Compound & Space group & Case & Method & Remark & Result \\
\hline
Mg6AlSn & P-6m2 & Ag substituting for Mg (site 2 of 2), 1 in 18 & DFT-PBEsol & doubtful: it includes the strain energy of another functional's geometry & substitution energy E$_{sub}$ -0.10 eV \\
Mo4GaS8 & F-43m & (001) surface, 9.7 Å film & AM05 & doubtful & E$_{vac}$ − E$_{F}$ 4.84 eV \\